{"formula": "titanium nickel cobalt silicide TiNiCo2Si2", "sg": "P2_1/c, No. 14", "case": "(2+2) SL", "xc": "PET-OMat-S (machine-learned potential)", "B0 [GPa]": 183}
{"formula": "In2GaAlAs2P2", "sg": "Pmm2", "case": "1 + 1 superlattice", "xc": "HSE06@PBE", "calculated band gap [eV]": 1.2}
{"formula": "indium aluminum gallium phosphide In2AlGaP4", "sg": "P-4m2, No. 115", "case": "(1+1) SL", "xc": "GGA-PBEsol", "ρ_calc [g/cm^3]": 4.127, "mean nearest-neighbour (NN) spacing [angstrom]": 2.417, "lattice parameter a [angstrom]": 3.997, "c-axis lattice parameter [angstrom]": 11.34, "average distance between Ga and its 4 nearest neighbours [angstrom]": 2.383, "average distance between Al and its 4 nearest neighbours [angstrom]": 2.381}
{"formula": "lead bromide PbBr2", "case": "sheet, bilayer, one layer rotated by 180°, Br directly above Pb", "xc": "GGA-PBEsol", "valence band maximum below the vacuum level [eV]": 7.0}
{"formula": "cadmium mercury zinc selenide CdHgZn2Se4", "sg": "P3m1, No. 156", "case": "(1+1) SL", "xc": "PET-OMat-S (machine-learned potential)", "atomic volume [Å3/atom]": 27}
{"formula": "SnGeSi2O8", "sg": "Pm, No. 6", "case": "(2+2) SL", "xc": "r²SCAN", "remark": "doubtful: it includes the strain energy of another functional's geometry", "formation enthalpy [eV atom⁻¹]": -2.3}
{"formula": "Pd3CoSeSTe2", "sg": "P3m1, No. 156", "case": "(1+1) SL", "xc": "AM05", "mean density of states in a window of roughly ±0.4 eV centred on EF [states/eV per atom]": 0.661}
{"formula": "zirconium oxide Zr3O", "sg": "P6_322, No. 182", "xc": "GGA-PBEsol", "formation enthalpy [eV atom⁻¹]": -1.5}
{"formula": "Hf2GeSiS2", "sg": "P-4m2, No. 115", "xc": "PET-OMat-S (machine-learned potential)", "atomic volume [Å3/atom]": 17}
{"formula": "intermetallic CuIr", "sg": "P4/mmm, No. 123", "case": "(1+1) SL", "xc": "PET-OMAD-S (machine-learned potential)", "formation enthalpy [eV atom⁻¹]": 0.3}
{"formula": "platinum oxide PtO2", "case": "sheet", "xc": "HSE06@PBE", "valence band maximum below the vacuum level [eV]": 8.2}
{"formula": "LiBiTiSnO6", "sg": "R3, No. 146", "case": "(1+1) SL", "xc": "r²SCAN", "electron effective mass m* [m0]": 0.92}
{"formula": "Hf4CN3", "sg": "C2/m, No. 12", "xc": "r²SCAN", "average distance between Hf and its 6 nearest neighbours [angstrom]": 2.272}
{"formula": "hafnium molybdenum tungsten nitride Hf2MoWN4", "sg": "P-6m2, No. 187", "case": "(1+1) SL", "xc": "GGA-PBE", "formation enthalpy [eV atom⁻¹]": -0.8}
{"formula": "SrCaN", "sg": "P2/c", "case": "2 + 2 superlattice", "xc": "PET-OMat-S (machine-learned potential)", "formation enthalpy [eV atom⁻¹]": -0.7}
{"formula": "ZrNbCN", "sg": "P4mm, No. 99", "case": "(2+2) SL", "xc": "GGA-PBE", "atomic volume [Å3/atom]": 12}